Formula, Method, Remark, Result
elementary step Ti(HCl)(NH2)* → Ti(NH2)* + HCl* on TiN(100) with mixed N/Ti termination, rev-vdW-DF2, freeing the products takes more than this barrier; a reactant or product has no intact minimum, Ti-Cl distance in the transition state (breaking bond) 3.60 Å; magnitude of the transition state's imaginary frequency (rigid slab) 43 cm-1; net Bader charge on the adsorbate in the transition state 0.22 e; zero-point correction to the forward barrier 0.08 eV
the reaction Al(N(CH3)2)2* + Ti(CH3)Cl3* → Al(N(CH3)2)2Cl* + Ti(CH3)Cl2* on Al-terminated γ-TiAl(110), rev-vdW-DF2, "close to its periodic image, so may depend on the cell's size", Ti-Cl distance in the transition state (breaking bond) 3.87 Å; Al-Cl distance in the transition state (forming bond) 3.10 Å; magnitude of the transition state's imaginary frequency (rigid slab) 81 cm-1; net Bader charge on the adsorbate in the transition state -2.54 e; zero-point correction to the forward barrier -0.01 eV
the reaction Ti(CH3)Cl3* → Ti(CH3)Cl2* + Cl* on Si-terminated C49-TiSi2(021) (axes a < c < b), rev-vdW-DF2, DFT didn't follow the whole path, Ti-Cl distance in the transition state (breaking bond) 2.25 Å; magnitude of the transition state's imaginary frequency (rigid slab) 18 cm-1; net Bader charge on the adsorbate in the transition state -0.19 e; zero-point correction to the forward barrier -0.01 eV
*TiCl3 → *TiCl2 + *Cl on Al3Ti(110) (Al-terminated), rev-vdW-DF2, -, Ti-Cl distance in the transition state (breaking bond) 3.31 Å; magnitude of the transition state's imaginary frequency (rigid slab) 66 cm-1; net Bader charge on the adsorbate in the transition state -1.30 e; zero-point correction to the forward barrier -0.01 eV